{"compound": "CaSbO2Cl", "space_group": "P2_1/m, No. 11", "system": "+2% biaxial strain in the (001) plane", "method": "TASK", "computed band gap [eV]": 4.64}
{"compound": "CaGeSi", "space_group": "Imma, No. 74", "method": "DFT (PBEsol)", "computed band gap [eV]": 0.00}